formula, symmetry, system, theory, remark, E_form [eV per atom], expt.
SrZn4Cu, Cmmm, -, PBEsol, -, -0.2, -
MgSn3O4, -, sheet, r2SCAN, -, -1.6, -
NbSe2, P63/mmc, -, LDA, doubtful: it includes the strain energy of another functional's geometry, -0.9, -
Hf2SnS3Se3, Cm, -, PET-OMat-S+D3(BJ) (machine-learned potential), -, -1.1, -
Si3H, P-3m1, -, LDA, doubtful: it includes the strain energy of another functional's geometry, 0.0, -
pilsenite (Bi4Te3), R-3m, -, PBE+D3, doubtful: it includes the strain energy of another functional's geometry, -0.2, -
Ti3Cr2MoN6, P-6, -, AM05, doubtful: it includes the strain energy of another functional's geometry, -1.1, -
spinel Na2WO4, -, -, PBEsol, -, -2.2, formation enthalpy = -1543.9 kJ/mol
CdI2-type HfSe2, -, "2D slab, 1L", LDA, doubtful: it includes the strain energy of another functional's geometry, -1.3, -
YLu3O3S3, Pm, -, RPBE, doubtful: it includes the strain energy of another functional's geometry, -2.7, -
BiOBr, Pnma, -, LDA, doubtful: it includes the strain energy of another functional's geometry, -1.4, BiOBr (P4/nmm): formation enthalpy = -297 kJ/mol
Sb6Se2Te7, C2/m, "2D slab, 1L", PET-OMat-S+D3(BJ) (machine-learned potential), -, -0.1, -
Al5Ga3Te3Se3S2, Pm, -, r2SCAN, doubtful: it includes the strain energy of another functional's geometry, -0.7, -
SiGe5C2, P-42m, -, PBE, -, 0.5, -
Zr3CN, R-3, -, PBE, doubtful: it includes the strain energy of another functional's geometry, -1.1, -
In2Ga4PSb4As, Pm, -, PBE, -, -0.2, -